Simulation summary

Sr<sub>2</sub>Pt<sub>4</sub>CuAl<sub>3</sub> (P-4m2) by r2SCAN => Pt 5d orbital occupancy per atom 9.2, occupied Pt 5d band center relative to the Fermi level -3.65 eV, Cu 3d orbital occupancy per atom 9.8, occupied Cu 3d band center relative to the Fermi level -2.50 eV, Al 3p orbital occupancy per atom 2.2, occupied Al 3p band center relative to the Fermi level -3.39 eV
PbUHfS<sub>6</sub> (P-31c) by r²SCAN+rVV10 => Hf 5d orbital occupancy per atom 2.6, S 3p orbital occupancy per atom 4.4, occupied S 3p band centre relative to the VBM -2.60 eV
Cs<sub>2</sub>VPoSe<sub>2</sub> (C2/m) by r²SCAN+rVV10 => Cs 5p orbital occupancy per atom 6.0, occupied Cs 5p band centre relative to the VBM -8.64 eV, V 3d orbital occupancy per atom 3.8, occupied V 3d band centre relative to the VBM -1.89 eV, Po 6p orbital occupancy per atom 4.8, occupied Po 6p band centre relative to the VBM -1.30 eV
CrFe<sub>5</sub>Rh<sub>6</sub> (Immm) by r2SCAN => Cr 3d orbital occupancy per atom 4.9, occupied Cr 3d band center relative to the Fermi level -2.19 eV, Fe 3d orbital occupancy per atom 6.4, occupied Fe 3d band center relative to the Fermi level -3.96 eV, Rh 4d orbital occupancy per atom 8.4, occupied Rh 4d band center relative to the Fermi level -3.19 eV